First-principles data

A sheet of WMoS4 (+1.5% uniaxial strain in its plane, at right angles to a shortest lattice vector, other dimensions held) was studied in DFT-PBE, where its calculated smallest direct gap equals 1.628 eV.
Within DFT-PBEsol, Zr2MoRu3Si3 in Amm2 is found to have a formation energy of -0.79 eV/atom.
SnCd2F6 in Cmcm, orthorhombic was studied in DFT-PBE, where its formation energy equals -2.19 eV/atom.
TiMnO4 in Pmn21, orthorhombic was studied in CHGNet 0.3.0 (machine-learned potential) (remark: not the ground state), where its volume equals 11.2 Å³/atom.